First-principles data

We ran optB88-vdW//rev-vdW-DF2 on the reaction MoH2(cyclo[C(CHCH3)CHCHCHCH])(EtCp)* → MoH2(EtCp)* + cyclo[C(CHCH3)CHCHCHCH]* on Mo(110) (remark: the same calculation in rev-vdW-DF2 missed its lab check) and found that its forward activation barrier from the adsorbed reactant is 0.18 eV.
When H interstitial near Si3N4 on both polar faces of GaN (5.4 Å into the GaN from interface 2, the N face, (000-1), of GaN against Si3N4, bonded to 1 Ga + 1 N at charge +1, bonded to 3 Ga at charge -1) is calculated with HSE06 (remark: one site in one model; one charge is only metastable; the H stays a proton, with its electrons on the stack's own atoms; this method missed its lab check), the Fermi level position above the GaN VBM where the stable charge state changes between +1 and 0 is 3.44 eV, the E_CBM(GaN) − ε(+1/0) is -0.23 eV, the (+1/0) charge transition level above the a-Si3N4 VBM is 3.19 eV and the (+1/0) charge transition level below the CBM of amorphous Si3N4 is 1.25 eV.
When 2-atom Mo cluster on F-covered Si(100)-(2×1), each dimer atom bearing one F (lowest energy found, reactions with the surface allowed) is calculated with PBEsol (remark: the same calculation in r2SCAN+rVV10 missed its lab check; an atom lies within the surface; includes the cost of raising sunken adatoms to the surface; it reacts with the surface, and a lower structure may well be missing), the Eb = [n E_adatom/slab − E_cluster/slab − (n − 1) E_slab]/n is 0.47 eV.
We ran LAK on r²SCAN geometries on an In atom (bonded to 6 O at 2.12 to 2.23 Å) in amorphous phase of In-Ga-Zn-O with 4:2:3 cation stoichiometry (defect-free quenched configuration #5) (remark: such values missed their lab check, which had only other elements; a learned potential made the glass) and found that its C_Q(¹¹⁵In) is -112 MHz.
When an O atom (bonded to 1 Ga and 2 Zn; 2.69 Å from the defect) at interstitial H (charge -1; as a hydroxyl; nearest metals Zn at 2.6 Å, Zn at 2.7 Å, In at 2.7 Å, In at 2.9 Å and Zn at 3.4 Å) in amorphous InGaZnO4 is calculated with HSE06 on r²SCAN geometries (remark: such values missed their lab check; a learned potential made the glass; it may ionize in a larger cell; metals trap two of the electrons, and in HSE06 such forms are almost never as stable as charge +1), the ¹⁷O QCC (C_Q) is 4.00 MHz.
We ran scalar-relativistic CCSD(T) on the isolated neutral Zr–Xe diatomic system (spin treatment: unrestricted, state: lowest found) (remark: unlike r2SCAN's) and found that its net number of unpaired spins at a separation of 0.6 Å is 2, its net number of unpaired spins at a separation of 1 Å is 0.00, its net number of unpaired spins at a separation of 1.1 Å is 0.00, its net number of unpaired spins at a separation of 1.3 Å is 0.00, its net number of unpaired spins at a separation of 1.4 Å is 2 and its net number of unpaired spins at a separation of 1.5 Å is 2.
We ran transition-state theory on optB88-vdW//r²SCAN+rVV10 on the reaction Hf(NMe2)4 → C8H23HfN4* + H* (by C-H scission; Hf(NMe2)4 = tetrakis(dimethylamido)hafnium) at a full inhibitor layer of acetic acid (bound by AcOH → C2H3O2* + ½ H2; 6.8 per nm²), less one molecule per cell, on bare cobalt(0001) (at a gas pressure of 10 Pa, in a 1.47 nm² simulation cell) (remark: not checked against measurements; a product has no bond to the surface, and might desorb; an unconfirmed saddle; with estimated vibrations) and found that its log10(k_rev/s⁻¹) at 250 °C is 7.0.
We ran PBEsol on GaN:Zn,Zr (8.33 and 8.33 cat%, respectively), layered hexagonal structure with the layers fixed flat (cell and ions relaxed to zero stress, single Ga40Zn4Zr4N48 SQS cell) (remark: not checked against measurements) and found that its energy relative to the wurtzite phase is 341.6 meV per formula unit.
We ran r²SCAN ΔSCF on r²SCAN+rVV10 geometries on a surface O atom (bonded to H and Si, and to Zr of the adsorbate; donating an H bond to O; 0.1 Å below the adsorbate-free surface's top heavy atom) beside intact adsorbed ZrCl4 on silanol-terminated SiO2 (α-cristobalite, (101) face) with 4.9 single ≡Si–OH sites per nm² (surface coverage 0.61 nm⁻²) (remark: its lab check passed, but had no case like this) and found that its O 1s core-level binding energy (CLBE, from the surface's pre-adsorption vacuum level, aligned to one measured peak) is 539.20 eV, its O 1s binding energy shift relative to the substrate peak is 1.23 eV, its initial-state contribution to the O 1s core-level shift relative to the substrate peak is 1.25 eV and its relaxation contribution to the O 1s chemical shift with respect to the substrate peak is -0.02 eV.
When the surface reaction TiCl4(ads) + AlH3(ads) → AlH3Cl(ads) + TiCl3(ads) on Al-terminated Al3Ti(110) is calculated with harmonic transition-state theory on optB88-vdW//rev-vdW-DF2 (remark: the same calculation in rev-vdW-DF2 missed its lab check on barriers), the log10 k_fwd (s⁻¹ per site, unit coverages) at 200 °C is 5.8, the log10 k_fwd (s⁻¹ per site, unit coverages) at 300 °C is 7.0, the log10 k_fwd (s⁻¹ per site, unit coverages) at 400 °C is 7.8 and the log10(k_rev/s⁻¹) at 300 °C, per site at unit coverages is 8.5.
We ran r2SCAN on the 30° Shockley partial in GaSb [F-43m] (Burgers vector 1/6⟨112⟩, line along ⟨110⟩, glide plane (111), core structure: Ga core: glide set, with its core atoms paired along the line; Sb core: glide set, unreconstructed, dipole array with cores 21 Å apart) (remark: not checked against measurements; the cell has little or no gap, so it may not be converged) and found that its θ_min at the Ga core is 87 ° and its upper limit of the bond-angle range at the Ga core is 130 °.
We ran rev-vdW-DF2 on the transition state for diffusion of B into the Al-terminated Al3Ta(110) surface (1.4 B atoms/nm², between its most stable site up to 2.15 Å deep and that 2.15 to 5 Å deep) and found that its maximal displacement magnitude among host atoms is 0.63 Å and its energy penalty for host lattice deformation is 1.63 eV.
When gaseous InFI2⁺ (doublet, cation of: fluorodiiodoindium) is calculated with ωB97X-D3(BJ), the mode 1 harmonic frequency (6 modes sorted low to high) is 75 cm⁻¹, the mode 2 harmonic frequency (6 modes sorted low to high) is 91 cm⁻¹, the mode 3 harmonic frequency (6 modes sorted low to high) is 96 cm⁻¹, the mode 4 harmonic frequency (6 modes sorted low to high) is 170 cm⁻¹, the mode 5 harmonic frequency (6 modes sorted low to high) is 229 cm⁻¹ and the mode 6 harmonic frequency (6 modes sorted low to high) is 684 cm⁻¹.
We ran r2SCAN on Cu substituting for Mo at the (110) stacking fault in MoSi2 [I4/mmm, no. 139] (one half-crystal displaced by 1/4[1-11] relative to the other) (remark: not checked against measurements) and found that its E_seg at the site nearest the fault plane, negative for binding is 0.683 eV and its segregation energy at the lowest-energy site near the fault (negative = bound) is -0.183 eV.
We ran r²SCAN-D4//ωB97X-D3(BJ) on the gas-phase dissociation GaF3(PMe3) → GaF3 + PMe3 (remark: not checked against measurements) and found that its bond dissociation energy at 0 K is 1.78 eV.
We ran ωB97M-V//ωB97X-D3(BJ) on an intermediate of the gas-phase reaction MoCl5 + Si(NH2)3 → MoCl4 + SiCl(NH2)3 (triplet, with both the old and the new bonds, off the path; second reactant: a molecular model of a K centre, which is a threefold Si with an unpaired electron; surface modeled: silicon nitride) (remark: not checked against measurements) and found that its enthalpy at 298 K with respect to the infinitely separated reactants is -326.9 kJ mol⁻¹.
When ML SnSe (structure type: SnS) (zigzag strain: +4%, armchair axis: fixed, ions relaxed, initial structure: polar) is calculated with PBEsol with spin-orbit coupling (remark: not checked against measurements; the polar form is unstable; another form is lower than the polar one), the valence band edge Ev relative to the upper vacuum level (at fractional position 0.83 along the line from Γ to Y) is -4.309 eV and the conduction band minimum relative to the vacuum above (at 0.80 of the way from Γ to X) is -3.803 eV.
We ran r²SCAN on HSE06 geometries on an interstitial H atom (H_i) in C [Fd-3m, no. 227] (charge 0, spin 1/2, about D3d symmetry, nucleus: C with 4 C at 1.54 to 1.56 Å, 2.53 Å from the atom with the most spin, mean of 12 alike) and found that its net spin within the atom's Voronoi cell is 0.005 electrons.
When the gas-phase dissociative electron attachment e⁻ + NiPr2 → NiPr⁻ + iPr (parent molecule: diisopropylaminyl radical) is calculated with PBE0-D3(BJ)//ωB97X-D3(BJ) (remark: not checked against measurements), the 0 K thermochemical limit for the reaction is 2.75 eV.
When tBuOH adsorbed on hydroxylated α-Al2O3(0001), with 15.3 bridging OH per nm² (intact molecule, surface coverage 0.73 nm^-2) is calculated with HSE06-D3//r²SCAN+rVV10 (remark: not checked against measurements), the E_ads (negative for stable adsorption) is -0.87 eV.
When an O atom (bonded to 2 In and 1 Ga at 1.90 to 2.32 Å) in amorphous In-Ga-Zn oxide (In:Ga:Zn = 3:1:1) (defect-free, quenched sample 4) is calculated with LAK on r²SCAN geometries (remark: such values missed their lab check; a learned potential made the glass), the ¹⁷O QCC (C_Q) is -3.52 MHz.
When Ge–Si bond cleavage in Ge(SiH3)(OH)2-SiH3 (SiGe cluster model) by HF2⁻ and NH4⁺ in aqueous solution (3 additional explicit water molecules, 1 M preassociated etchant, associative pathway) is calculated with ωB97M-V/C-PCM//B3LYP-D4 (remark: this method missed its lab check), the free energy of the pre-reaction complex with respect to the isolated reactants at 25 °C is 12.6 kJ mol⁻¹, the Gibbs free energy of the first transition state (Ge-F bond formation) relative to the separated reactants at 25 °C is 50.8 kJ mol⁻¹, the relative Gibbs energy of intermediate 1 (adduct, 25 °C, separated reactants = 0) is 29.6 kJ mol⁻¹, the relative free energy of TS2 at 25 °C (Ge-Si cleavage, separated reactants taken as zero) is 129.9 kJ mol⁻¹, the ΔG(IM2) relative to isolated reactants (bond cleaved, new group on central atom, T = 25 °C) is 133.1 kJ mol⁻¹ and the G_rel of the 3rd TS (H transfer, T = 25 °C, zero at separated reactants) is 130.8 kJ mol⁻¹.
We ran harmonic transition-state theory on RPBE//rev-vdW-DF2 on the reaction CH3CH(CH3)CHC(CH3)CH3* → CH3C(CH3)CHC(CH3)CH3* + H* on Ru(0001) (remark: the reactant is unbound in this method, so this means little) and found that its decadic logarithm of the forward rate coefficient in s⁻¹ at 200 °C is 10.6, its decadic logarithm of the forward rate coefficient in s⁻¹ at 300 °C is 11.0 and its decadic logarithm of the forward rate coefficient in s⁻¹ at 400 °C is 11.4.
We ran HSE06 on Fe substituting for Mo in free-standing monolayer 2H-MoS2 (remark: such sites, shapes and spins missed their lab check) and found that its nearest-neighbour Fe–S distance in charge state -1 is 2.42 Å, its Fe Bader charge, charge state -1 is 1.18 e, its overall spin moment when the charge is -2 is 4 Bohr magnetons, its nearest-neighbour Fe–S distance in charge state -2 is 2.42 Å and its Fe Bader charge, charge state -2 is 1.21 e.